{"formula": "hexagonal Gd2O3", "sg": "P-3m1, no. 164", "case": "(0001) surface plane, t_film = 5.8 Å", "xc": "HSE06+D3(BJ)", "magnetic moment [μB per atom]": 2.80}
{"formula": "bcc Fe", "sg": "Im-3m", "case": "(111) surface, 7.2 Å film", "xc": "GGA-PBEsol", "magnetic moment [μB per atom]": 2.36}
{"formula": "ZrVH4", "sg": "R-3m", "xc": "LDA", "remark": "doubtful", "magnetic moment [μB per atom]": 0.00}
{"formula": "cubic Co1 Mo1 Ta2", "sg": "Fm-3m, no. 225", "case": "(110) surface plane, t_film = 4.5 Å", "xc": "LDA", "magnetic moment [μB per atom]": 0.00}